{"compound": "non-crystalline In–Ga–Zn oxide with [In]:[Ga]:[Zn] = 1:3:2", "system": "In atom (bonded to 6 O at 2.07 to 2.32 Å), non-defective cell, melt-quench realization 8", "method": "LAK on r2SCAN geometries", "remark": "such values missed their lab check, which had only other elements; a learned potential made the glass", "¹¹⁵In quadrupolar coupling constant C_Q [MHz]": -193}
{"compound": "non-crystalline In–Ga–Zn oxide with [In]:[Ga]:[Zn] = 3:2:1", "system": "In atom (bonded to 5 O at 2.05 to 2.18 Å), non-defective cell, melt-quench realization 6", "method": "LAK on r2SCAN geometries", "remark": "such values missed their lab check, which had only other elements; a learned potential made the glass", "¹¹⁵In quadrupolar coupling constant C_Q [MHz]": 144}
{"compound": "amorphous In-Ga-O with In:Ga = 2:1", "system": "In atom (bonded to 6 O; 3.81 Å from the defect) at an O vacancy holding one H (charge +1; as H on metal; the missing O was bonded to 2 In and 1 Ga; nearest metals Ga at 1.9 Å, In at 2.3 Å, In at 2.6 Å, In at 3.2 Å and In at 3.4 Å)", "method": "HSE06 on r2SCAN geometries", "remark": "such values missed their lab check, which had only other elements; a learned potential made the glass", "¹¹⁵In quadrupolar coupling constant C_Q [MHz]": 230}
{"compound": "amorphous In-Zn-O with In:Zn = 1:3", "system": "In atom (bonded to 5 O; to 6 O without the defect; 2.75 Å from the defect) at two interstitial H from a split H2 (charge 0; as one H on metal and a hydroxyl; the metals nearest to either H are Zn at 1.6 Å, Zn at 1.7 Å, Zn at 2.5 Å, Zn at 2.5 Å and In at 2.7 Å)", "method": "LAK on r2SCAN geometries", "remark": "such values missed their lab check, which had only other elements; a learned potential made the glass; includes a lasting rearrangement of the glass", "¹¹⁵In quadrupolar coupling constant C_Q [MHz]": 229}
{"compound": "non-crystalline In–Ga–Zn oxide with [In]:[Ga]:[Zn] = 1:2:1", "system": "In atom (bonded to 6 O; 3.99 Å from the defect) at an O vacancy holding two H (charge +2; as one H on metal and a hydroxyl; the missing O was bonded to 2 In, 1 Ga and 1 Zn; nearest metals Zn at 2.0 Å, In at 2.2 Å, In at 2.3 Å, Ga at 2.5 Å and In at 3.4 Å)", "method": "LAK on r2SCAN geometries", "remark": "such values missed their lab check, which had only other elements; a learned potential made the glass", "¹¹⁵In quadrupolar coupling constant C_Q [MHz]": -260}
{"compound": "non-crystalline In–Ga–Zn oxide with [In]:[Ga]:[Zn] = 3:1:1", "system": "In atom (bonded to 6 O; 3.78 Å from the defect) at an O vacancy (charge +2; the missing O was bonded to 2 In and 1 Ga; nearest metals Ga at 2.1 Å, In at 2.2 Å, In at 2.3 Å, In at 3.2 Å and Zn at 3.3 Å)", "method": "HSE06 on r2SCAN geometries", "remark": "such values missed their lab check, which had only other elements; a learned potential made the glass; includes a lasting rearrangement of the glass; the sign means little, as η is near 1", "¹¹⁵In quadrupolar coupling constant C_Q [MHz]": 107}
{"compound": "amorphous In-Zn-O with In:Zn = 2:1", "system": "In atom (bonded to 5 O; to 6 O without the defect; 2.36 Å from the defect) at an O vacancy (charge 0; the missing O was bonded to 3 In; nearest metals In at 1.6 Å, In at 2.0 Å, In at 2.4 Å, Zn at 3.1 Å and In at 3.5 Å)", "method": "LAK on r2SCAN geometries", "remark": "such values missed their lab check, which had only other elements; a learned potential made the glass", "¹¹⁵In quadrupolar coupling constant C_Q [MHz]": -228}
{"compound": "amorphous In-Ga-Zn oxide (In:Ga:Zn = 2:1:1)", "system": "In atom (bonded to 5 O; 2.61 Å from the defect) at an O vacancy with one H 2.6 Å away (charge -1; as H on metal; the missing O was bonded to 3 In; the metals nearest to the vacant site are In at 1.7 Å, In at 1.8 Å, In at 2.3 Å, In at 3.1 Å and Ga at 3.4 Å)", "method": "r2SCAN", "remark": "such values missed their lab check, which had only other elements; a learned potential made the glass; it may ionize in a larger cell; metals trap two of the electrons, and in HSE06 such forms are almost never as stable as charge +1", "¹¹⁵In quadrupolar coupling constant C_Q [MHz]": -243, "quadrupole asymmetry parameter η": 0.57}
{"compound": "non-crystalline In–Ga–Zn oxide with [In]:[Ga]:[Zn] = 4:2:3", "system": "In atom (bonded to 5 O; 3.47 Å from the defect) at an O vacancy (charge +2; the missing O was bonded to 1 In, 1 Ga and 1 Zn; nearest metals In at 2.3 Å, Zn at 2.7 Å, Zn at 2.7 Å, Ga at 3.2 Å and Ga at 3.4 Å)", "method": "LAK on r2SCAN geometries", "remark": "such values missed their lab check, which had only other elements; a learned potential made the glass; includes a lasting rearrangement of the glass; the sign means little, as η is near 1", "¹¹⁵In quadrupolar coupling constant C_Q [MHz]": 191}
{"compound": "amorphous In-Ga-O with In:Ga = 3:1", "system": "In atom (bonded to 5 O at 2.02 to 2.26 Å), non-defective cell, melt-quench realization 6", "method": "r2SCAN with semicore states", "remark": "such values missed their lab check, which had only other elements; a learned potential made the glass", "¹¹⁵In quadrupolar coupling constant C_Q [MHz]": -409}
{"compound": "amorphous In-Zn oxide (In:Zn = 1:2)", "system": "In atom (bonded to 6 O; 2.87 Å from the defect) at interstitial H (charge -1; as H on metal; nearest metals In at 1.8 Å, Zn at 1.9 Å, Zn at 2.1 Å, In at 2.9 Å and In at 2.9 Å)", "method": "LAK on r2SCAN geometries", "remark": "such values missed their lab check, which had only other elements; a learned potential made the glass; usually not the lowest form at this charge; the sign means little, as η is near 1", "¹¹⁵In quadrupolar coupling constant C_Q [MHz]": 100}
{"compound": "a-InGaZnO4 (cooling rate 3 K/ps)", "system": "In atom (bonded to 6 O at 2.12 to 2.30 Å), non-defective cell, melt-quench realization 6", "method": "LAK on r2SCAN geometries", "remark": "such values missed their lab check, which had only other elements; a learned potential made the glass", "¹¹⁵In quadrupolar coupling constant C_Q [MHz]": -117}
{"compound": "amorphous In2O3 (a-In2O3)", "system": "In atom (bonded to 5 O; 3.28 Å from the defect) at interstitial H (charge -1; as H on metal; nearest metals In at 1.8 Å, In at 2.0 Å, In at 3.1 Å, In at 3.2 Å and In at 3.2 Å)", "method": "r2SCAN", "remark": "such values missed their lab check, which had only other elements; a learned potential made the glass; usually not the lowest form at this charge", "¹¹⁵In quadrupolar coupling constant C_Q [MHz]": 180, "quadrupole asymmetry parameter η": 0.78}
{"compound": "amorphous In-Zn-O with In:Zn = 5:1", "system": "In atom (bonded to 6 O; 3.58 Å from the defect) at interstitial H (charge -1; as H on metal; nearest metals In at 1.8 Å, In at 2.3 Å, In at 2.4 Å, In at 3.6 Å and In at 3.7 Å)", "method": "HSE06 on r2SCAN geometries", "remark": "such values missed their lab check, which had only other elements; a learned potential made the glass; usually not the lowest form at this charge; includes a lasting rearrangement of the glass", "¹¹⁵In quadrupolar coupling constant C_Q [MHz]": -165}
{"compound": "amorphous In-Zn oxide (In:Zn = 1:1)", "system": "In atom (bonded to 5 O; 3.20 Å from the defect) at an O vacancy with one H 2.2 Å away (charge -1; as H on metal; the missing O was bonded to 2 In and 1 Zn; the metals nearest to the vacant site are In at 1.6 Å, In at 1.8 Å, Zn at 2.3 Å, In at 3.2 Å and In at 3.3 Å)", "method": "LAK on r2SCAN geometries", "remark": "such values missed their lab check, which had only other elements; a learned potential made the glass; the structure isn't a minimum in HSE06; it may ionize in a larger cell; metals trap two of the electrons, and in HSE06 such forms are almost never as stable as charge +1", "¹¹⁵In quadrupolar coupling constant C_Q [MHz]": 293}
{"compound": "amorphous In-Ga-Zn oxide (In:Ga:Zn = 10:1:1)", "system": "In atom (bonded to 5 O; 2.87 Å from the defect) at an O vacancy (charge 0; the missing O was bonded to 3 In and 1 Zn; nearest metals In at 2.1 Å, In at 2.1 Å, Zn at 2.6 Å, In at 2.9 Å and Zn at 3.7 Å)", "method": "LAK on r2SCAN geometries", "remark": "such values missed their lab check, which had only other elements; a learned potential made the glass", "¹¹⁵In quadrupolar coupling constant C_Q [MHz]": -359}
{"compound": "amorphous In-Ga-Zn oxide (In:Ga:Zn = 4:1:1)", "system": "In atom (bonded to 4 O; to 5 O without the defect; 2.69 Å from the defect) at an O vacancy holding one H (charge +1; as H on metal; the missing O was bonded to 2 In, 1 Ga and 1 Zn; nearest metals Ga at 1.9 Å, In at 2.3 Å, Zn at 2.5 Å, In at 2.7 Å and In at 3.9 Å)", "method": "HSE06 on r2SCAN geometries", "remark": "such values missed their lab check, which had only other elements; a learned potential made the glass", "¹¹⁵In quadrupolar coupling constant C_Q [MHz]": 295}
{"compound": "non-crystalline In–Ga–Zn oxide with [In]:[Ga]:[Zn] = 2:1:2", "system": "In atom (bonded to 6 O; 3.58 Å from the defect) at interstitial H (charge -1; as H on metal; nearest metals Zn at 1.7 Å, Ga at 2.0 Å, Zn at 2.0 Å, Ga at 3.1 Å and Zn at 3.2 Å)", "method": "LAK on r2SCAN geometries", "remark": "such values missed their lab check, which had only other elements; a learned potential made the glass; usually not the lowest form at this charge", "¹¹⁵In quadrupolar coupling constant C_Q [MHz]": -272}
{"compound": "non-crystalline In–Ga–Zn oxide with [In]:[Ga]:[Zn] = 2:3:1", "system": "In atom (bonded to 4 O; to 5 O without the defect; 2.25 Å from the defect) at an O vacancy (charge +2; the missing O was bonded to 4 In; nearest metals In at 2.0 Å, In at 2.3 Å, In at 2.3 Å, In at 2.4 Å and Ga at 3.8 Å)", "method": "LAK on r2SCAN geometries", "remark": "such values missed their lab check, which had only other elements; a learned potential made the glass; includes a lasting rearrangement of the glass", "¹¹⁵In quadrupolar coupling constant C_Q [MHz]": -261}
{"compound": "amorphous In-Ga oxide (In:Ga = 1:1)", "system": "In atom (bonded to 5 O; 3.63 Å from the defect) at an O vacancy (charge 0; the missing O was bonded to 3 In and 1 Ga; nearest metals In at 1.7 Å, Ga at 1.8 Å, In at 2.2 Å, In at 2.6 Å and Ga at 3.0 Å)", "method": "HSE06 on r2SCAN geometries", "remark": "such values missed their lab check, which had only other elements; a learned potential made the glass", "¹¹⁵In quadrupolar coupling constant C_Q [MHz]": -131}
{"compound": "non-crystalline In–Ga–Zn oxide with [In]:[Ga]:[Zn] = 1:1:2", "system": "In atom (bonded to 6 O; 3.05 Å from the defect) at interstitial H (charge -1; as a hydroxyl; nearest metals Zn at 2.2 Å, In at 2.4 Å, Zn at 2.4 Å, Zn at 2.7 Å and Zn at 3.0 Å)", "method": "r2SCAN", "remark": "such values missed their lab check, which had only other elements; a learned potential made the glass; it may ionize in a larger cell; metals trap two of the electrons, and in HSE06 such forms are almost never as stable as charge +1", "¹¹⁵In quadrupolar coupling constant C_Q [MHz]": 145, "quadrupole asymmetry parameter η": 0.25}
{"compound": "amorphous In-Ga-Zn oxide (In:Ga:Zn = 5:1:3)", "system": "In atom (bonded to 5 O; 3.71 Å from the defect) at an O vacancy holding one H (charge -1; as H on metal; the missing O was bonded to 2 In and 2 Zn; nearest metals In at 1.6 Å, In at 2.0 Å, Zn at 2.1 Å, Zn at 3.2 Å and Zn at 3.5 Å)", "method": "r2SCAN", "remark": "such values missed their lab check, which had only other elements; a learned potential made the glass; metals trap two of the electrons, and in HSE06 such forms are almost never as stable as charge +1; the sign means little, as η is near 1", "¹¹⁵In quadrupolar coupling constant C_Q [MHz]": 86, "quadrupole asymmetry parameter η": 0.98}